DFT results

rev-vdW-DF2 run on the reaction Rh(cod)(Cp)* → Rh(cyclo[CH2CH2CHCHCH2CHCHCH])(Cp)* + H* on Rh(211), cod: 1,5-cyclooctadiene (remark: this method missed its lab check; an adsorbate's ring lies on the surface, and has nearly left its metal) finished: forward barrier Ea,fwd, referenced to the adsorbed reactant = 0.43 eV